Computed values

At the r²SCAN with semicore states level, an In atom (bonded to 5 O at 2.05 to 2.42 Å) in amorphous InGaZnO4 of low density (4.75 g/cm³) (defect-free, quenched sample 7) (remark: such values missed their lab check, which had only other elements; a learned potential made the glass) shows a ¹¹⁵In C_Q of 477 MHz.

At the harmonic transition-state theory on optB88-vdW//rev-vdW-DF2 level, the surface reaction Zn(C2H5)2_ads → Zn(C2H5)_ads + C2H5_ads over Cu(111) (remark: the same calculation in rev-vdW-DF2 missed its lab check on barriers; it probably has a faster way to split; no saddle, as the path falls straight to the products; a reactant or product has no intact minimum) shows a log10 of the backward rate constant in site⁻¹ s⁻¹ at 300 °C and unit coverages of 9.8.

At the harmonic transition-state theory on r²SCAN+rVV10//rev-vdW-DF2 level, the reaction SiClI2* → SiClI* + I* on Si-terminated TaSi2(10-12) (remark: the same calculation in rev-vdW-DF2 missed its lab check on barriers) shows a log10 of the rate constant of the forward reaction in s⁻¹ at 200 °C of 11.7, a log10 of the rate constant of the forward reaction in s⁻¹ at 300 °C of 11.9 and a log10 of the rate constant of the forward reaction in s⁻¹ at 400 °C of 12.0.

According to HSE06 on r²SCAN+rVV10 geometries, non-polar orthorhombic (Pbcn) HfO2 with Si on 12.5% of the cation sites, with the dopants filling adjacent cation planes in turn, normal to the polar phase's a axis (Hf28Si4O64 cell at its equilibrium lattice parameters) (remark: not checked against measurements) has a calculated band-gap energy (counting any defect levels) of 5.91 eV.

At the LDA + Kubo-Greenwood on PBEsol geometries level, randomly placed B atoms on Si sites in NiSi (Pnma) (3.1 per 100 lattice sites, or 6% of the Si sites, atoms at rest, averaged over directions) (remark: not checked against measurements; the extrapolation to zero broadening is over 20% unsure) shows a ρ_0 of 10.4 μΩ·cm and a specific residual resistivity of the defects ρ_0/c of 3.3 μΩ cm per % of sites.

At the r²SCAN-D4//ωB97X-D3(BJ) level, the gas-phase reaction e + C3F6 → CF3⁺ + C2F3 + 2e (parent molecule: hexafluoropropene) shows a 0 K thermochemical limit for the reaction of 13.49 eV.

According to RPBE//rev-vdW-DF2, CH2CC* dissociation to CHCC* + H* on the RhAl(110) surface exposing both Al and Rh has a barrier height from the adsorbed reactant to the transition state of 1.24 eV.

At the LAK on r²SCAN geometries level, an O atom (bonded to 2 In, 1 Ga and 1 Zn at 1.86 to 2.29 Å) in amorphous In-Ga-Zn oxide (In:Ga:Zn = 3:1:1) (defect-free, quenched sample 1) (remark: such values missed their lab check; a learned potential made the glass; the sign means little, as η is near 1) shows a ¹⁷O quadrupole coupling constant (C_Q) of -2.96 MHz.

At the LAK + defect scattering theory level, an Al-on-Ru antisite defect in Ru2Al3 (I4/mmm, No. 139) (remark: not checked against measurements) shows a direction-averaged residual resistivity per atomic percent in the dilute limit of 45.6 μΩ cm per at.%.

According to PBE0-D3(BJ)/SMD//B3LYP-D4 with no outer waters, the displacement of 2 H2O from [Cd(H2O)7]²⁺(aq) by C2H2N3⁻(aq) to form [Cd(C2H2N3)(H2O)5]⁺(aq) (ligand, in any protonation state: 1,2,4-triazole) (remark: the same calculation in ωB97M-V/SMD missed its lab check; the method's mean absolute error on like measurements is 8.8 log units) has a common logarithm of the equilibrium binding constant at 25 °C of 11.4.

At the r²SCAN level, an H atom (of a hydroxyl; nearest O at 1.005 and 1.66 Å; its O has In at 2.13 Å (which has 5 O), In at 2.13 Å (6 O), In at 2.53 Å (3 O)) at interstitial H (charge -1; as a hydroxyl; nearest metals In at 2.6 Å, In at 2.6 Å, Ga at 2.6 Å, In at 3.0 Å and In at 3.1 Å) in amorphous In-Ga-Zn oxide (In:Ga:Zn = 2:1:1) (remark: such values missed their lab check, which had only other elements; a learned potential made the glass; it may ionize in a larger cell; metals trap two of the electrons, and in HSE06 such forms are almost never as stable as charge +1; includes a lasting rearrangement of the glass) shows a ²H quadrupolar coupling constant (C_Q) of 0.183 MHz and a quadrupole asymmetry parameter η of 0.05.

At the LAK on r²SCAN geometries level, a Zn atom (neighbours O at 1.90, 1.96, 2.00 and 2.22 Å; nearest metal Zn at 3.02 Å; 2.61 Å from the defect) at interstitial H (charge 0; as H on metal; nearest metals Ga at 1.8 Å, Zn at 2.6 Å, Zn at 2.7 Å, Ga at 2.7 Å and In at 3.1 Å) in amorphous In-Ga-Zn-O (In:Ga:Zn = 5:1:6) (remark: a learned potential made the glass; this form is never the stable one in HSE06) shows a s-like net spin within the atom's PAW radius of -0.003 electrons, a p component of the local spin magnetization in the PAW sphere of -0.004 electrons and a d component of the site-projected spin magnetisation (PAW sphere) of 0.001 electrons.

At the LAK level, C14 ScRu2 (remark: not checked against measurements) shows a G/A (ballistic) across (0001) of 0.917 ×10¹⁵ S/m², a G/A (ballistic) across (10-10) of 0.570 ×10¹⁵ S/m², a G/A (ballistic) across (11-20) of 0.590 ×10¹⁵ S/m², a G/A (ballistic) across (10-11) of 0.695 ×10¹⁵ S/m² and a direction-averaged specific Sharvin conductance of 0.729 ×10¹⁵ S/m².

At the transition-state theory on optB88-vdW//r²SCAN+rVV10 level, the reaction MoO2Br* + H2 → MoHO2* + HBr on SiOCH modeled as methylated amorphous SiO2 with 2.8 Si-CH3 and 1.4 OH groups per nm², following O-H* + MoO2Br2 → O-MoO2Br* + HBr (cell footprint 1.45 nm², gas pressure set to 10 Pa) (remark: not checked against measurements; one patch of a glass that a learned potential made; the slab may have a lower form) shows a log10(net TOF / s⁻¹) at 150 °C, without competing reactions of -15.1, a log10(net TOF / s⁻¹) at 250 °C, without competing reactions of -11.7, a log10(net TOF / s⁻¹) at 350 °C, without competing reactions of -9.5 and a log10(net TOF / s⁻¹) at 450 °C, without competing reactions of -7.8.

According to HSE06 + transition-state theory with r²SCAN prefactors, amorphous indium gallium zinc oxide (In:Ga:Zn = 1:2:1 in atomic ratio) with interstitial hydrogen (simulation cell of 171 atoms, sample ID 7) (remark: a learned potential made the glass; the activation energy is too high, to judge by measurements) has an Arrhenius activation energy of the defect diffusivity (q = +1, 100–400 °C) of 1.12 eV and an Arrhenius pre-exponential of the diffusivity as log10(D_0 in cm²/s), q = +1, T = 100–400 °C of -1.7.

According to ωB97M-V//ωB97X-D3(BJ), the gas-phase dissociation BHMeCl⁻ → BHCl⁻ + CH3 (remark: not checked against measurements; the ion is at best metastable) has an E_diss at 0 K of 3.54 eV.